Simulation summary

Crystal	Symmetry	Case	experiment	Method	Remark	Result
Na2ReI3Br3	-	sheet	-	hybrid DFT (HSE06)	-	electron affinity χ 4.61 eV
BiSbS3	Cm	sheet, 3 layers	-	PBE+D3	doubtful	electron affinity χ 5.48 eV
hexagonal molybdenum monocarbide (MoC)	P6_3/mmc, no. 194	-	-	PW91	-	near-Fermi-level density of states (DOS, window half-width ≈ 0.2 eV) 0.378 states/eV per atom
triclinic Hf2Ti4C3N3	P1, no. 1	substitutional fluorine on the carbon site (site 3 of 3), 1 in 6	-	PET-MAD-S 1.6 (machine-learned potential)	-	substitution energy -2.35 eV
monoclinic InGaO3 (100) surface	-	6.5 Å film	-	DFT (PBE)	-	average nearest-neighbor distance 1.935 angstrom; extent of the slab's atomic coordinates along the surface normal 4.339 angstrom; minimum atomic pair distance r_min 1.871 angstrom
cubic nickel disilicide (NiSi2)	Fm-3m, no. 225	-	a = 5.41 Å (C1 (CaF2 type)), density = 4.8 g/cm³ (300 K)	DFT (PBEsol)	-	lattice constant a 5.403 angstrom; mass per unit volume 4.836 g/cc; average nearest-neighbor distance 2.340 angstrom; avg. distance from Ni to its 8 NNs 2.340 angstrom
monoclinic Sn3GeTe2Se2	Cm, no. 8	-	-	hybrid DFT (HSE06)	doubtful: it includes the strain energy of another functional's geometry	mixing energy relative to Sn3GeTe4 and Sn3GeSe4 in the R3m structure 19.31 meV per atom
wurtzite SiGe	-	substitutional boron on the silicon site, 1 in 18	-	DFT (LDA)	-	lattice constant a 3.844 angstrom; c-axis lattice parameter 6.380 angstrom; average distance from the impurity site to the 4 nearest atoms 2.111 angstrom; relative change in volume per atom -2.393 %